Simulation summary

| Compound | Space group | System | Method | Result |
|---|---|---|---|---|
| Ca6Al7O16 | I-43d | (211) surface, ending in O over CaO, O and Ca and, on the other side, ending in O over O and Ca | r²SCAN | average surface formation energy 1.18 J/m2; mean tensile surface stress averaged over in-plane directions 0.4 N/m |
| antiperovskite Fe3SnC | Pm-3m | (111) surface, ending in C over Fe3Sn | r²SCAN | WF 5.13 eV |